Calculated properties

Calculations on an m-HfO2 (111) slab in vacuum (P21/c, 5 cation layers) (1 × (O → 2 Cl) per face per cell, cell area 49 Å²) with LDA on r2SCAN+rVV10 geometries (remark: not checked against measurements) yield a surface energy σ (mean of both faces, relative to the crystal and free HCl and H2O at 0 K) of 1.07 J/m2, an E − E_ref (ref.: bulk monoclinic P21/c with isolated HCl and H2O at 0 K) of 323.5 meV per cation, a total-energy change per oxygen atom of the bare film replaced by 2 Cl, with uptake of HCl and release of H2O (exothermic if negative) of -1.751 eV and a magnitude of the vacuum-level step across the film of 0.00 eV.